Calculated properties

optB88-vdW//r²SCAN+rVV10 predicts that bis(tert-butylimido)bis(dimethylamido)molybdenum adsorbed on a full inhibitor layer of (dimethylamino)trimethylsilane (bound by SiMe3(NMe2) + H* → SiC3H9* + C2H7N; 2.8 per nm²), less one molecule per cell, on amorphous SiO2 with 4.1×10¹⁴ OH/cm² (in-plane cell area 1.45 nm²) (remark: not checked against measurements; one patch of a glass that a learned potential made; the slab has a lower form) has a molecular adsorption energy (negative if bound) of -1.05 eV.

r²SCAN+rVV10 gives tricarbonyl(trimethylenemethane)ruthenium adsorbed on a full inhibitor layer of butanal (bound by butanal → C4H7O* + ½ H2; 3.8 per nm²) on pristine Ru(0001) (in-plane cell area 1.57 nm²) (remark: not checked against measurements) a molecular adsorption energy (negative if bound) of -0.61 eV.

optB88-vdW//r²SCAN+rVV10 gives Mo(CO)6 adsorbed on a full inhibitor layer of butanoic acid (bound by nPrCOOH + OH* → C4H7O2* + H2O; 4.5 per nm²) on amorphous Al2O3 with 7.2×10¹⁴ OH/cm² (in-plane cell area 1.11 nm²) (remark: not checked against measurements; one patch of a glass that a learned potential made; the slab has a lower form) a molecular adsorption energy (negative if bound) of -0.64 eV.

ωB97M-V//r²SCAN+rVV10 predicts that bis(ethylcyclopentadienyl)ruthenium adsorbed on a full inhibitor layer of butylamine (bound by BuNH2 → C4H11N*; 1.7 per nm²) on amorphous Si3N4 with 4.3 NH2 and 4.3 NH per nm² (1.16 nm² cell) (remark: not checked against measurements; one patch of a glass that a learned potential made; the reference layer relaxed to a lower form; the slab has a lower form) has a molecular adsorption energy (negative if bound) of -1.29 eV.

optB88-vdW//r²SCAN+rVV10 predicts that RuO4 adsorbed on a full inhibitor layer of butylamine (bound by BuNH2 → C4H10N* + ½ H2; 5.6 per nm²), less one molecule per cell, on bare TiN(100) surface (in-plane cell area 1.78 nm²) (remark: not checked against measurements; the adsorbed precursor has a lower state, perhaps behind a barrier) has a molecular adsorption energy (negative if bound) of -3.01 eV.

rev-vdW-DF2//r²SCAN+rVV10 gives diethyl sulfide adsorbed on amorphous HfO2 with 6.7×10¹⁴ OH/cm² (in-plane cell area 1.19 nm²) (remark: not checked against measurements; one patch of a glass that a learned potential made) a molecular adsorption energy (negative if bound) of -1.04 eV.

r²SCAN+rVV10 predicts that bis(ethylcyclopentadienyl)ruthenium adsorbed on a full inhibitor layer of (dimethylamino)trimethylsilane (bound by SiMe3(NMe2) → SiC5H14N* + ½ H2; 2.0 per nm²) on bare W(110) (1.48 nm² cell) (remark: not checked against measurements) has a molecular adsorption energy (negative if bound) of -0.65 eV.

r²SCAN+rVV10 gives H2O adsorbed on a full inhibitor layer of butylphosphonic acid (bound by BuPO3H2 + OH* → PC4H10O3* + H2O; 4.7 per nm²) on amorphous Ta2O5 with 4.7 OH per nm² (1.27 nm² cell) (remark: this method missed its lab check on layers' densities and losses; one patch of a glass that a learned potential made; the reference surface relaxed to a lower form; the slab has a lower form) a molecular adsorption energy (negative if bound) of -0.64 eV.